Simulation summary

monoclinic AgAlTeS (Cc) / r²SCAN+rVV10 / computed bandgap 1.94 eV
monoclinic TlIn7Sb24S48 (Cm) / HSE06+D3 / net magnetization 0.00 Bohr magnetons per atom
stannite Cu2ZnSnSe4 / r2SCAN meta-GGA / G-modulus 27 GPa / Young's modulus E 70 GPa
orthorhombic BaLu2O4 (Cmcm) / HSE06 hybrid DFT / computed direct gap E_g^dir 4.43 eV
monoclinic SrRhSi2 (P21/m), (0 0 1) face / r2SCAN meta-GGA / specific surface energy 1.01 J/m²
orthorhombic Ba2Pd3P3 (Immm) / r2SCAN meta-GGA / net magnetization 0.00 Bohr magnetons per atom
triclinic Ac2Sn3 (P-1) / r2SCAN meta-GGA (remark: another defect is cheaper) / lowest antisite pair formation energy 2.29 eV
tetragonal Sc2MoO6 (P42/mnm), (1 0 0) face / r²SCAN+rVV10 / specific surface energy 1.21 J/m²
Ca2ScPt7As3 (I-4m2), (105) surface / r2SCAN meta-GGA / specific surface energy 1.26 J/m²
orthorhombic BaPbTi2O6 (Amm2), (1 0 0) face / r2SCAN meta-GGA (remark: from the mean of two faces 2.4 eV apart) / IE (semilocal DFT) 4.88 eV / χ (semilocal DFT) 2.61 eV
tetragonal Ba3Sc2F12 (P4/mbm) / r2SCAN meta-GGA / volume 14.8 Å^3/atom
cubic UNi4Cu (F-43m), (1 1 0) face / r2SCAN meta-GGA / C adsorption energy (r2SCAN) 1.85 eV / O adsorption energy (r2SCAN) -1.55 eV / E_ads(C) − E_ads(O) (r2SCAN) 3.405 eV
trigonal In2TeS (P3m1) / rev-vdW-DF2 / net magnetization 0.00 Bohr magnetons per atom
Ir3InGa2 (P4/mmm) / r2SCAN meta-GGA / formation enthalpy -0.36 eV/atom
chalcopyrite MgSnP2 / r²SCAN+rVV10 / net magnetization 0.00 Bohr magnetons per atom
monoclinic LiH5C3O4 (P21/c) / r²SCAN+rVV10 / mass per unit volume 1.58 g/cc / E_compound − E_competing phases 155 meV atom⁻¹ / E_coh per atom 4.61 eV/atom
cubic AgZnGa (F-43m) / r2SCAN meta-GGA / volume 18.5 Å^3/atom
rhombohedral La8GaAl7O24 (R-3), (11-20) face, against: InP / r2SCAN meta-GGA (remark: about 1.0 eV less on a face of like energy) / IE (semilocal DFT) 6.77 eV / χ (semilocal DFT) 2.17 eV
tetragonal CaSc5Pd6 (P4/mmm), (0 0 1) face / r2SCAN meta-GGA / E_vac − E_F 2.22 eV
triclinic Sr5Mo2N7 (P-1), (1 1 1) face / r2SCAN meta-GGA / specific surface energy 0.77 J/m²
monoclinic HfTi3N (C2/m), (0 0 1) face / r2SCAN meta-GGA / specific surface energy 1.93 J/m²
PrNbO4 (C2/c) / HSE06 hybrid DFT / mass per unit volume 6.04 g/cc / E_compound − E_competing phases -93 meV atom⁻¹
Na2Y2B2TeO10 (P21/c) / r²SCAN+rVV10 / formation enthalpy -2.69 eV/atom
hexagonal LuPt2B (P6222) / RPBE (remark: −0.79 eV and −0.53 eV on other faces) / DFT (RPBE) adsorption energy for H* -0.81 eV
tetragonal Zr4SiAs (P4/mcc) / r2SCAN meta-GGA / mass per unit volume 6.61 g/cc / E_compound − E_competing phases 15 meV atom⁻¹ / E_coh per atom 5.97 eV/atom / D(E_F) 0.33 per eV per atom
rhombohedral BiSbTe3 (R3m) / r²SCAN+rVV10 / G-modulus 19 GPa / Young's modulus E 47 GPa
rhombohedral Cu4TiTe4 (R3m), (02-21) face / r2SCAN meta-GGA / specific surface energy 0.40 J/m²
rhombohedral BiInS2 (R-3m), neutral vacant indium site (Va_In), μ_In at the In-rich limit / r2SCAN meta-GGA / formation energy 0.46 eV
BiIn3Te4 (I4/mmm), (105) surface / r²SCAN+rVV10 / specific surface energy 0.41 J/m²
tetragonal BaPt4Ge2 (P42/mnm), (1 0 0) face / r²SCAN+rVV10 / specific surface energy 1.02 J/m²
orthorhombic Hg4TeS3 (Pmn21) / r2SCAN meta-GGA / computed bandgap 0.00 eV
BaGa2GeSe6 (P1) / r²SCAN+rVV10 / B_0 34 GPa